{"formula": "In5Ga3Se6S2", "sg": "P3m1", "xc": "DFT-LDA", "remark": "doubtful: it includes the strain energy of another functional's geometry", "ΔEf [eV per atom]": -0.53}